First-principles data

cubic diamond (carbon), F at an interstitial site (F_i), defect charge of -1 | r²SCAN + T-matrix (remark: not checked against measurements; rough, as an atom is too loosely held to be harmonic) | lowest resonance frequency of phonon scattering from scattering phase shifts, sharp and broad resonances alike 2.4 THz